DFT results

## Hf2Si2O5N2 in non-crystalline form, reaction Hf-O + H2 → Hf-H + H-O of one molecule with one Hf-O bond, at one representative 2.17 Å Hf–O bond, attacked Hf coordinated by 6 O and 1 N, leaving O by 1 Si and 2 Hf at 98° and 121° to that bond
r²SCAN on r²SCAN+rVV10 geometries results
remark: not checked against measurements; a learned potential made the glass; the search is unsure in glasses with a metal
E(pre-reaction complex) − E(empty glass) − E(free molecule): 0.39 eV